| formula | space group | system | method | remark | substitution energy [eV] |
|---|---|---|---|---|---|
| CdInGaO4 | Cm | F substituting for O (next to 2 Cd, 1 Ga and 1 In), 1 in 16 | DFT (PBEsol) | - | -0.73 |
| monoclinic Cu₈GaY₃ | Cm | Ta_Y defect (next to 12 Cu, 1 Ga and 3 Y), 1 out of 9 | r2SCAN+SOC | doubtful: it includes the strain energy of another functional's geometry | 1.89 |
| Ba3Ge2Si2 | Immm | Ga substituting for Si, 1 in 10 | HSE06 hybrid DFT | doubtful: it includes the strain energy of another functional's geometry | -0.49 |
| tetragonal CdHg₂Te₄Zn | P4̄2m | In_Zn defect, 1 out of 4 | r2SCAN+D4 | doubtful | 0.53 |
| hexagonal STi | P6̄m2 | Cl_S defect, 1 out of 27 | r2SCAN meta-GGA | - | 1.37 |
| cubic HfZn₄Zr | F4̄3m | Ga_Zn defect, 1 out of 16 | DFT (PBEsol) | - | -0.56 |
| Au5AgGa | P4/mmm | Al substituting for Ga, 1 in 4 | DFT (PBEsol) | - | -0.57 |
| orthorhombic AuLa₂PtZn₄ | Amm2 | Cu_Pt defect, 1 out of 4 | HSE06 hybrid DFT | - | 1.88 |
| C15 NbCr2 | Fd-3m | Cu substituting for Cr, 1 in 16 | HSE06 hybrid DFT | - | -0.19 |
| SiGe | R3 | Mg substituting for Si (site 3 of 4), 1 in 24 | DFT-LDA | doubtful: it includes the strain energy of another functional's geometry | 1.63 |
| trigonal Hf₂S₄Se₂Ta | P3m1 | Y_Ta defect, 1 out of 4 | OFR2 | doubtful: it includes the strain energy of another functional's geometry | -2.56 |
| FeAl6 | Cmcm | Zn substituting for Al (site 2 of 3), 1 in 24 | r2SCAN+rVV10+SOC | doubtful: it includes the strain energy of another functional's geometry | -0.04 |
| Cu2CoCrO4 | C2/m | Ga substituting for Cr, 1 in 4 | r2SCAN meta-GGA | - | 1.10 |
| monoclinic SSe₂Zn₃ | Cm | Sb_Se defect (site 1 of 4), 1 out of 12 | DFT (PBEsol) | - | 2.61 |
| orthorhombic Cu₂MgSe₄Si | Pmn2₁ | Pb_Si defect, 1 out of 4 | BEEF-vdW | doubtful: it includes the strain energy of another functional's geometry | 1.05 |
| tetragonal BiCu₂LaO₂Se₂ | P4mm | Cd_Bi defect, 1 out of 4 | HSE06 hybrid DFT | doubtful: it includes the strain energy of another functional's geometry | 0.77 |
| rhombohedral As₄Ga₇P₃ | R3 | Cd_Ga defect (site 3 of 3), 1 out of 14 | DFT (PBEsol) | - | 1.39 |
| Sc3C2 | P-3m1 | S substituting for C, 1 in 14 | r2SCAN meta-GGA | - | -3.16 |
| orthorhombic Au₂GaSr₅ | Fmmm | Cd_Ga defect, 1 out of 4 | r2SCAN+SOC | doubtful: it includes the strain energy of another functional's geometry | 0.12 |
| Sr2Pd3GaGe4 | C222 | K substituting for Sr, 1 in 6 | DFT (PBEsol) | - | 1.94 |
| tetragonal RuSn₃Y | I4mm | Sc_Y defect, 1 out of 5 | DFT (PBEsol) | - | 1.12 |
| AuZnGe | F-43m | Cd substituting for Au, 1 in 8 | PET-OMat-S (machine-learned potential) | - | 1.07 |
| rhombohedral HfO₆PbSc₂ | R3 | Cd_Sc defect (site 2 of 2), 1 out of 8 | DFT (PBEsol) | - | 7.44 |
| monoclinic CdC₄N₂H₄Cl₂ | C2/m | Br_Cl defect, 1 out of 4 | DFT-LDA | - | 0.27 |